F_O in low-density a-InGaZnO4 (5.53 g/cm³), charge +1, as a fluoride ion, with F bonded to Zn at 1.99 Å, Ga at 2.00 Å, In at 2.41 Å by DFT (r2SCAN) (remark: a learned potential made the glass) -> harmonic wavenumber of the highest localised defect vibration (host immobilised) 391 cm⁻¹, Bader charge of that F -0.79 e